{"formula": "SrSb2", "sg": "P21/m", "xc": "DFT-r2SCAN", "density [g/cm³]": 5.64, "energy above competing phases [meV/atom]": -3, "cohesive energy [eV/atom]": 3.10, "states at Fermi level [per eV per atom]": 0.057}
{"formula": "La3In", "sg": "I4/mmm, #139", "xc": "DFT-r2SCAN", "density [g/cm³]": 6.78, "cohesive energy [eV/atom]": 3.91, "states at Fermi level [per eV per atom]": 1.289}
{"formula": "MnGeO3 (manganese metagermanate)", "sg": "Pnna, #52", "xc": "r2SCAN+U", "density [g/cm³]": 5.59, "experimental value": "MnGeO3 (orthopyroxene, Pbca): density 4.777 g/cm³ (calculated from lattice constants, X-ray diffraction)"}
{"formula": "AgI", "sg": "F-43m", "xc": "r2SCAN+rVV10", "density [g/cm³]": 5.63, "energy above competing phases [meV/atom]": 22, "cohesive energy [eV/atom]": 2.56, "experimental value": "density 5.67 g/cm³ (sphalerite); AgI (phase not stated): cohesive energy 109 kcal/mol, or 2.36 eV per atom (four-coordinate structure)"}
{"formula": "CsV2F7", "sg": "Cmcm, #63", "xc": "r2SCAN+rVV10", "density [g/cm³]": 3.92, "energy above competing phases [meV/atom]": 17, "cohesive energy [eV/atom]": 4.98}
{"formula": "Ba3MgPa2O9", "sg": "P-3m1, #164", "xc": "DFT-r2SCAN", "density [g/cm³]": 7.20, "energy above competing phases [meV/atom]": 11, "cohesive energy [eV/atom]": 6.56}
{"formula": "ZrRu2", "sg": "P63/mmc, #194", "xc": "DFT-r2SCAN", "density [g/cm³]": 9.93, "energy above competing phases [meV/atom]": 80, "cohesive energy [eV/atom]": 6.49, "states at Fermi level [per eV per atom]": 0.96}
{"formula": "In2AlBr6", "sg": "P-4, #81", "xc": "r2SCAN+rVV10", "density [g/cm³]": 3.99, "energy above competing phases [meV/atom]": 25, "cohesive energy [eV/atom]": 3.02}
{"formula": "Rb2PtBr5", "sg": "P4/mmm", "xc": "r2SCAN+rVV10", "density [g/cm³]": 4.63, "energy above competing phases [meV/atom]": 42, "cohesive energy [eV/atom]": 3.11, "states at Fermi level [per eV per atom]": 0.05}
{"formula": "CaPbP2Se6", "sg": "Pc, #7", "xc": "r2SCAN+rVV10", "density [g/cm³]": 5.12, "cohesive energy [eV/atom]": 3.60}
{"formula": "Cs2NaHoF6", "sg": "Fm-3m", "xc": "DFT-PBE", "density [g/cm³]": 4.86, "energy above competing phases [meV/atom]": -42}
{"formula": "KMnAs", "sg": "P4/nmm, #129", "xc": "DFT-PBE", "density [g/cm³]": 3.78, "cohesive energy [eV/atom]": 2.96}
{"formula": "InAl3Te6", "sg": "P1, #1", "xc": "DFT-r2SCAN", "density [g/cm³]": 4.71, "energy above competing phases [meV/atom]": 11, "cohesive energy [eV/atom]": 3.20}
{"formula": "Ta3Co", "sg": "Pm-3n, #223", "xc": "DFT-PBE", "density [g/cm³]": 15.24, "energy above competing phases [meV/atom]": 95, "cohesive energy [eV/atom]": 7.45, "states at Fermi level [per eV per atom]": 0.57}
{"formula": "ZrTe (zirconium monotelluride)", "sg": "P63/mmc, #194", "xc": "DFT-r2SCAN", "density [g/cm³]": 7.51, "cohesive energy [eV/atom]": 4.96, "states at Fermi level [per eV per atom]": 0.34}
{"formula": "TlBiTe2 (thallium bismuth telluride)", "sg": "C2/m, #12", "xc": "r2SCAN+rVV10", "density [g/cm³]": 8.08, "cohesive energy [eV/atom]": 2.78, "experimental value": "TlBiTe2 (R-3m): density 8.06 g/cm³"}